DFT results

crystal	symmetry	system	measured	theory	remark	γ_surf [J m⁻²]
(110)-oriented rock-salt rubidium hydride surface	-	4.2 Å thick	-	optB86b-vdW	-	0.32
(001)-oriented Ga1 Lu1 O3 surface	#12	6.0 Å thick	-	MACE-MPA-0 (machine-learned potential)	-	1.31
(110)-oriented 3C-gallium(III) phosphide surface	-	3.9 Å thick	surface energy = 1.9 J/m² (zinc-blende, (110) face)	DFT (PBEsol)	-	0.70
wurtzite CdTe	P63mc	(10-10) surface, 4.0 Å film	-	DFT (PBEsol)	-	0.23
(111)-oriented Ag2 Ru1 surface	#225	7.2 Å thick	-	DFT (PBE)	-	0.79
(0001)-oriented ilmenite-type magnesium metagermanate surface	#148	9.3 Å thick	-	r2SCAN meta-GGA	-	1.14
(010)-oriented Cu1 Ni2 Sn1 surface	#40	9.2 Å thick	-	SevenNet-0 (machine-learned potential)	-	0.97
(100)-oriented α-cristobalite-like carbon dioxide surface	#92	8.1 Å thick	-	SCAN	doubtful: it includes the strain energy of another functional's geometry	0.30
(10-11)-oriented germanium triphosphide surface	#166	5.1 Å thick	-	DFT (PBEsol)	-	0.49
rutile VO2	P42/mnm	(100) surface, 4.6 Å film	-	PET-OMat-S (machine-learned potential)	-	1.00
(10-10)-oriented ε-tantalum mononitride surface	#189	7.5 Å thick	-	DFT (PBE)	-	2.64
(110)-oriented caesium surface	#225	13.4 Å thick	-	PBE+D3(BJ)	doubtful: it includes the strain energy of another functional's geometry	0.09
(11-20)-oriented CuPt-ordered InAlP2 surface	-	6.0 Å thick	-	CHGNet 0.3.0 (machine-learned potential)	-	0.40
(010)-oriented Al3 As4 In1 surface	#8	10.2 Å thick	-	DFT (PBEsol)	-	0.64
(100)-oriented Al4 B1 Sb5 surface	#44	6.3 Å thick	-	PET-MAD-S 1.6+D3(BJ) (machine-learned potential)	-	0.80
(111)-oriented L12 MnNi3 surface	#221	8.1 Å thick	-	DFT (PBE)	doubtful: it includes the strain energy of another functional's geometry	2.01
(100)-oriented Ge1 Pt2 Si1 surface	#51	9.9 Å thick	-	PET-MAD-S 1.6 (machine-learned potential)	-	0.59
(010)-oriented Si2 Ta1 Ti1 surface	#187	5.8 Å thick	-	r2SCAN meta-GGA	doubtful: it includes the strain energy of another functional's geometry	1.89
Sr2LaTaAs4	C2/m	(100) surface, 7.1 Å film	-	DFT (PBE)	-	1.08
AlN	F-43m	(110) surface, 4.7 Å film	-	PET-OMAD-S+D3(BJ) (machine-learned potential)	-	2.89
Mg2CdZnS4	R-3m	(11-20) surface, 9.2 Å film	-	LAK	doubtful: it includes the strain energy of another functional's geometry	0.76
(11-20)-oriented Mo1 N2 W1 surface	#156	4.3 Å thick	-	DFT (PBE)	doubtful: it includes the strain energy of another functional's geometry	1.37
(110)-oriented Heusler LiIrGa2 surface	-	6.4 Å thick	-	DFT-LDA	doubtful: it includes the strain energy of another functional's geometry	1.41
wurtzite GaN	P63mc	(10-10) surface, 13.9 Å film	-	revPBE	doubtful: it includes the strain energy of another functional's geometry	1.54